Simulation summary

Crystal	Case	Method	Remark	E_B(O 1s) − ⟨E_B(O 1s, defect-free film)⟩ [eV]
InGaZnO4 in the amorphous state	O atom (neighbours Zn at 1.94 Å (which has 4 O), Zn at 2.00 Å (5 O), Zn at 2.03 Å (5 O), In at 2.29 Å (6 O); 3.51 Å from the defect) at an O vacancy holding one H (charge -1; as H on metal; the missing O was bonded to 1 In, 1 Ga and 1 Zn; nearest metals Ga at 1.8 Å, Zn at 2.1 Å, In at 2.6 Å, Zn at 2.7 Å and Zn at 3.3 Å)	LAK ΔSCF on r2SCAN geometries	not checked against measurements; a learned potential made the glass; it may ionize in a larger cell; metals trap two of the electrons, and in HSE06 such forms are almost never as stable as charge +1; includes a lasting rearrangement of the glass; without the cell's charged background, about 0.2 eV higher per unit of positive charge	-1.32